{"compound": "amorphous InGaZnO4 of low density (5.24 g/cm³)", "system": "H atom (neighbours Zn at 1.62 Å (which has 3 O), Ga at 1.67 Å (3 O); nearest O at 2.49 and 2.74 Å) at an O vacancy holding one H (charge +1; as H on metal; the missing O was bonded to 1 Ga and 2 Zn; nearest metals Ga at 1.6 Å, Zn at 2.0 Å, Zn at 2.1 Å, Zn at 3.4 Å and Ga at 3.6 Å)", "method": "r²SCAN", "remark": "such values missed their lab check, which had only other elements; a learned potential made the glass", "²H quadrupole coupling constant C_Q [MHz]": 0.091, "η_Q": 0.27}